Calculated properties

- hydroxylated (101) face of α-cristobalite SiO2 with 4.9 OH nm⁻² present as single silanols, band of the torsion of OH2 bonded to La (mixed with the torsion of OH bonded to Si; one mode per cell) at the reacting site before the step La-O-H* + HfCl4 → La-O-HfCl3* + HCl (earlier: LaCp3 binds at O-H and loses Cp as CpH, then H2O replaces the grafted group's Cp with OH, releasing CpH (twice)), 1.6 nm² per periodic cell: DFT (PBEsol) (remark: not checked against measurements; other bonds also changed, which the equation doesn't show; less sure, as it couples to atoms that were held) infrared intensity (per cell, field normal to the surface) 0.9 km/mol